h-BN [P63/mmc], Mg on B's site next to Mg on B's site, at the measured lattice, charge -2, atom: Mg with 3 N at 1.88 to 2.00 Å, part of the defect by r2SCAN => Bader charge of Mg (ground state) 1.62 e
Ni2Si [Pnma], Mg migration by the vacancy mechanism, on Ni's site, paired with a vacancy of Ni, axes b < a < c by r2SCAN => Bader charge of Mg (in the lowest state) 1.63 e, magnetic moment of Mg (in the lowest state) 0 μB, relaxation volume (in the lowest state) 2.0 Å³, shortest Mg-Ni distance (in the lowest state) 2.55 Å, shortest Mg-Si distance (in the lowest state) 2.57 Å
Si0.5Ge0.5(100)-(2×1), with one H on each dimer atom, Mg atom (in C5H5Mg; bonded to 5 C, and to Si of the surface) of the adsorbed product of the step Si-H* + MgCp2 → Si-Mg(C5H5)* + CpH, coverage 0.82 per nm² by r2SCAN on r2SCAN+rVV10 geometries (remark: one random arrangement of the alloy; the product may have lower forms) => Bader charge of Mg (ground state) 1.52 e, Bader charge of Mg (with the core hole, counting its charge) 1.40 e, adsorbate's gain of Bader electrons with the core hole (which overstates the charge transfer) 0.79
RuTi [Pm-3m], Mg on Ti's site by r2SCAN => Bader charge of Mg 1.58 e, magnetic moment of Mg 0 μB, relaxation volume 0.3 Å³, shortest Mg-Ru distance 2.70 Å, shortest Mg-Ti distance 3.03 Å
GaAs (gallium arsenide), magnesium-tin pair (Mg(Ga)–Sn(Ga)), charge 0, atom: Mg with 4 As at 2.53 to 2.55 Å, part of the defect by r2SCAN => Bader charge of Mg (ground state) 1.53 e
added Mg atom in a-Si₃N₄, net charge 0, mean of the cells by r2SCAN (remark: a learned potential made the glass) => Bader charge of Mg (at the transition state of migration) 1.71 e
monoclinic ZrO2 [P21/c], Ge on Zr's site next to Mg on Zr's site, charge -2, atom: Mg with 7 O at 2.09 to 2.65 Å, part of the defect by r2SCAN => Bader charge of Mg (ground state) 1.72 e
baddeleyite-type hafnium oxide, magnesium-magnesium pair (Mg(Hf)–Mg(Hf)), charge -2, atom: Mg with 7 O at 2.02 to 2.33 Å, part of the defect by r2SCAN => Bader charge of Mg (ground state) 1.71 e